| crystal | space group | case | theory | calculated maximum gap around the Fermi energy [eV] | calculated electronic gap between occupied and empty levels [eV] |
|---|---|---|---|---|---|
| Al2Ga3In3P8 | #25 | S_P (next to 1 Al, 1 Ga and 2 In), substitution level 1/16 | HSE | 1.793 | 0.000 |